At the r2SCAN level, BaGeTeO6 (P-31c) (at 300 K) shows a median mean free path of heat carriers of 25 nm, a median group speed of heat-conducting phonon modes of 2.7 km/s and a median relaxation time of heat-carrying phonons of 11 ps. According to r2SCAN, Na3AlF6 (P21/c) (at 300 K) has a median mean free path of heat carriers of 11 nm, a median group speed of heat-conducting phonon modes of 2.9 km/s and a median relaxation time of heat-carrying phonons of 2.9 ps. At the r2SCAN level, CaGa2O4 (Fd-3m) (at 300 K) shows a median mean free path of heat carriers of 35 nm, a median group speed of heat-conducting phonon modes of 3.8 km/s and a median relaxation time of heat-carrying phonons of 7.6 ps. According to r2SCAN, SrCuAs (P63/mmc) (at 600 K) has a median mean free path of heat carriers of 12 nm, a median group speed of heat-conducting phonon modes of 2.4 km/s and a median relaxation time of heat-carrying phonons of 4.7 ps.